Relaxed structures from a DFT study of Au on Ge's site in GeO2 (P42/mnm)

They can include metastable forms, forms that only their symmetry keeps from distorting, and reference structures, such as a clean host or a free molecule. Many lattices were held, and may come from another functional. Learned potentials proposed many of the starting structures, and made any amorphous part.

A supercell with the defect (1 Au, 47 Ge and 96 O atoms, net moment 1 μB), relaxed in HSE06:
144
Lattice="0 8.8233 8.6103 8.8233 0 -8.6103 0 8.8233 -8.6103" pbc="T T T"
O 7.458 7.465 -14.333
O 7.978 5.278 -12.917
Ge 6.618 6.618 -12.906
O 5.262 7.968 -12.912
O 7.977 9.67 -12.887
Ge 6.622 11.024 -12.914
Ge 8.816 4.413 -11.484
O 7.467 7.47 -11.468
Ge 4.411 8.823 -11.481
O 5.767 10.172 -11.479
O 7.474 11.88 -11.479
O 7.968 5.263 -10.041
Ge 6.615 6.616 -10.042
O 5.257 7.966 -10.042
O 3.56 9.682 -10.05
O 7.969 9.677 -10.036
Ge 6.617 11.03 -10.045
O 5.268 12.379 -10.046
O 7.964 14.086 -10.049
O 7.482 3.038 -8.616
Ge 4.412 4.412 -8.61
O 5.76 5.76 -8.61
O 3.038 7.483 -8.604
O 7.469 7.469 -8.61
Ge 4.405 8.824 -8.609
O 5.759 10.178 -8.613
O 7.469 11.888 -8.613
Ge 8.822 13.242 -8.609
Ge 6.608 2.215 -7.177
O 5.267 3.556 -7.178
O 3.565 5.258 -7.176
O 7.966 5.257 -7.179
Ge 6.616 6.615 -7.179
O 5.262 7.968 -7.179
O 3.556 9.675 -7.168
O 7.966 9.68 -7.189
Ge 2.226 11.046 -7.154
Ge 6.611 11.035 -7.182
O 5.261 12.386 -7.177
O 7.972 14.091 -7.167
Ge 6.6 15.421 -7.154
O 7.966 0.857 -7.068
Ge 2.225 6.598 -7.144
O 0.928 7.895 -6.969
O 7.47 7.467 -5.753
Ge 8.82 8.827 -5.768
O 5.753 10.184 -5.752
O 7.463 11.894 -5.752
O 5.765 1.352 -5.738
O 3.063 3.06 -5.743
O 7.471 3.059 -5.738
Ge 4.417 4.406 -5.734
O 1.391 5.713 -5.708
O 5.763 5.76 -5.743
O 3.11 7.433 -5.708
Ge 0.025 8.798 -5.672
Ge 4.413 8.816 -5.736
O 1.358 10.189 -5.723
O 3.065 11.893 -5.73
Ge 4.404 13.242 -5.741
O 5.754 14.582 -5.731
O 7.957 9.69 -4.359
O 3.561 0.856 -4.309
O 5.273 3.55 -4.306
O 3.571 5.252 -4.295
O 7.968 5.262 -4.309
Ge 2.222 6.601 -4.287
Ge 6.618 6.618 -4.314
O 0.867 7.957 -4.252
O 5.278 7.978 -4.303
O 3.545 9.668 -4.307
Ge 2.205 11.029 -4.296
Ge 6.601 11.045 -4.323
O 0.855 12.384 -4.302
O 5.252 12.394 -4.315
O 3.55 14.097 -4.304
O 3.069 3.065 -2.88
Ge 4.419 4.404 -2.87
O 1.36 5.753 -2.858
O 5.759 5.754 -2.88
O 3.071 7.463 -2.858
O 7.465 7.458 -2.887
Ge 4.411 8.83 -2.874
Ge 8.798 8.848 -2.938
O 1.353 10.179 -2.857
O 5.713 10.214 -2.902
O 3.061 11.886 -2.867
O 7.433 11.933 -2.902
Ge 0 13.236 -2.87
Ge 4.406 13.241 -2.876
O 1.352 14.588 -2.872
O 5.76 14.586 -2.867
O 3.059 16.294 -2.872
Ge 0.004 8.82 -2.842
O 7.895 9.751 -1.642
Ge 2.223 2.226 -1.456
Ge 6.597 6.6 -1.456
Ge 6.598 11.048 -1.466
O 0.857 16.789 -1.543
O 0.851 3.555 -1.443
O 3.563 5.261 -1.434
Ge 2.212 6.611 -1.428
O 0.857 7.966 -1.422
O 5.268 7.972 -1.443
O 3.561 9.679 -1.431
Ge 2.207 11.031 -1.431
O 0.857 12.389 -1.431
O 5.258 12.388 -1.434
O 3.556 14.091 -1.432
Ge 2.215 15.432 -1.433
Au 0 0 0
O 1.403 1.403 0
O 3.068 3.068 0
Ge 0.001 4.405 -0.001
Ge 4.412 4.412 0
O 1.355 5.759 0.002
O 5.755 5.755 0
O 7.421 7.42 0
O 3.064 7.469 0.002
Ge 0 8.823 0
Ge 4.418 8.822 -0.001
O 1.354 10.178 0
O 5.786 10.164 -0.006
O 3.063 11.886 0
O 1.341 14.609 0.006
O 0.859 3.56 1.439
O 3.555 5.268 1.436
Ge 2.207 6.617 1.435
O 0.854 7.969 1.426
O 5.263 7.964 1.439
O 3.566 9.681 1.431
Ge 2.208 11.03 1.431
O 0.855 12.384 1.431
Ge 0 4.411 2.87
O 1.349 5.767 2.869
O 3.057 7.474 2.869
Ge 4.412 8.823 2.87
O 1.356 10.176 2.857
Ge 0.007 13.234 2.874
Ge 2.201 6.622 4.303
O 0.847 7.976 4.276
Ge 2.205 11.028 4.296
O 0.845 12.369 4.307
O 1.365 10.181 5.723
